Calculated properties

We ran DFT (r2SCAN) on RhCr2Te4 (Fdd2, No. 43) and found that its theoretical band gap is 0.0 eV.

When cadmium metaarsenate (P-31m, No. 162) is calculated with hybrid DFT (HSE06), the theoretical band gap is 4.2 eV.

We ran DFT (r2SCAN) on MgFeGa (P4/nmm) and found that its theoretical band gap is 0.0 eV.

When Ag4LaSi2 (Cmmm, No. 65) is calculated with DFT (r2SCAN), the theoretical band gap is 0.0 eV.